Calculated properties

Formula	Symmetry	System	Method	Remark	Result
single interstitial W atom in a-Al₃O₃N	-	total charge +2, EF halfway between the band edges, sample mean over cells with the metal at each cell's lowest-energy site	DD-PBE0 on r2SCAN geometries	not checked against measurements; a learned potential made the glass; the glass settled further in some cells	formation energy with μ_W set to the energy of an isolated W atom -3.31 eV
Pd2Si	P-62m	In on Pd's site, the lowest of the inequivalent sites	r2SCAN meta-GGA	not checked against measurements	solution energy of In relative to bulk In and bulk Pd 1.21 eV
TiSi	Pnma	Pd on Si's site, rich limits set by the pure elements or spontaneous vacancies, ignoring other compounds	r2SCAN meta-GGA	not checked against measurements	solution energy of Pd under Ti-rich conditions, relative to bulk Pd -0.42 eV; solution energy of Pd under Si-rich conditions, relative to bulk Pd 1.19 eV
single interstitial Ru atom in a-As₂Se₃	-	total charge -1, EF halfway between the band edges, sample mean over cells with the metal at each cell's lowest-energy site	r2SCAN meta-GGA	not checked against measurements; a learned potential made the glass; the guest binds to a flaw of the glass in some cells	heat of solution relative to bulk Ru -0.29 eV; formation energy with μ_Ru set to the energy of an isolated Ru atom -6.56 eV